cubic Mg₃ZnSe₄ (P4̄3m, cubic) / r2SCAN+rVV10 / calculated VBM–CBM gap: 2.79 eV